bixbyite indium(III) oxide (Ia-3, #206), Ir substitutional on In, S6-symmetric In site, charge +1, 1 unpaired electron, no free-carrier scattering, 1e20 defects/cm³ by r2SCAN + T-matrix and Boltzmann transport (remark: this method missed its lab check on dopants that give free carriers; the defect's scattering is probably a little low; leaves out scattering by the defect's spin or reorientation) → phonon thermal conductivity at room temperature with defect-induced force-constant changes but no mass difference 12.8 W/mK
Al (aluminum) (Fm-3m, #225), Br_i migration by DFT (r2SCAN) (remark: not checked against measurements; the small cell strains the interstitial, raising its energy; the small cell strains the saddle, raising its energy; the barrier differs much at the rougher settings that chose the path) → classical energy barrier to three-dimensional migration (no ZPE) 0.37 eV, 3D migration energy barrier E_m with zero-point correction 0.35 eV